Q: What does r2SCAN+U give for a randomly substituted solid solution of CoₓMg₁₋ₓF₂ (x = 0.5) (space group P4₂/mnm, No. 136)?
A: The average magnitude of the local Co spin moment (atomic spheres) is 2.64 μB.

Task: estimate the DFT (r2SCAN) result for the (112̄0) surface of LaMgPd (space group P6̄2m, No. 189) (a half layer of Mg termination above 2 Mg).
Answer: E_vac − E_F 3.28 eV

Task: estimate the r2SCAN+rVV10 with HSE06 band edges result for Li on the Cd site in CdHg₂MgTe₄ (space group I4̄2m, No. 121) (growth conditions most conducive to defect formation).
Answer: defect formation energy at the valence band maximum (q = +1) 0.87 eV, defect formation energy at the valence band maximum (q = 0) 0.85 eV and defect formation energy at the valence band maximum (q = -1) 0.87 eV

Task: estimate the DFT (r2SCAN) result for the (101) surface of B₂CNi₂U (space group I4/mmm, No. 139) (U termination above Ni).
Answer: E_vac − E_F 2.76 eV

Q: What does r2SCAN with HSE06 band edges give for Eu on the La site in AgLa₃O₆ (space group P2/m, No. 10) (Wyckoff 2n, x = 0.39, y = 0.5, z = 0.23) (remark: further charges may be stable)?
A: The free-to-bound emission linewidth at 300 K (electron capture in charge state +1) is 0.34 eV.

Task: estimate the DFT (r2SCAN) result for the (112) surface of AlCu₄Ga₃Se₈ (space group P1, No. 1) (Cu₂GaAlSe₄ termination above Cu₂Ga₂Se₄, from the bulk band edges).
Answer: ionization energy 5.15 eV

Task: estimate the r2SCAN with HSE06 band edges result for C on the N site in Ga₃InN₄ (space group P4̄3m, No. 215).
Answer: number of singly occupied orbitals in the 0 charge state 1 and number of singly occupied orbitals in the -1 charge state 0.00

Task: estimate the DFT (r2SCAN) result for the (001) surface of PbSr (space group Cmcm, No. 63) (PbSr termination above PbSr).
Answer: E_vac − E_F 3.33 eV

Q: What does r2SCAN+rVV10 give for the (010) surface of Ba2GeP2 (space group P21/c) (ending in Ba over Ba and 2 P)?
A: The isotropic surface stress f (tensile positive) is 0.4 N/m.

Q: What does hybrid DFT (HSE06) give for Ge on In's site next to interstitial F in bixbyite In2O3 (space group Ia-3) (remark: Ge_In–F_i can rearrange into a lower defect; F_i can rearrange into a lower defect)?
A: The E_b for Fermi level in the middle of the gap (energy cost of separating the pair) is 0.63 eV, the E_b for Fermi level at the conduction band minimum (energy cost of separating the pair) is 0.63 eV and the E_b for neutral pair from neutral constituents (energy cost of separating the pair) is 2.24 eV.

Q: What does hybrid DFT (HSE06) give for Nd on the Ag site in AgKO (space group I4/mmm, No. 139) (remark: further charges may be stable; 4f levels left out)?
A: The transition level ε(2+/+) measured from the VBM is 1.62 eV, the transition level ε(2+/+) measured down from the CBM is 1.32 eV, the transition level ε(+/0) measured from the VBM is 2.39 eV and the transition level ε(+/0) measured down from the CBM is 0.55 eV.

Q: What does r2SCAN+rVV10 with HSE06 band edges give for a Mg-on-Si antisite defect in Cu₂MgSiTe₄ (space group I4̄2m, No. 121)?
A: The transition level ε(0/-) measured from the VBM is 0.12 eV, the transition level ε(0/-) measured down from the CBM is 1.44 eV, the transition level ε(-/2-) measured from the VBM is 0.44 eV and the transition level ε(-/2-) measured down from the CBM is 1.13 eV.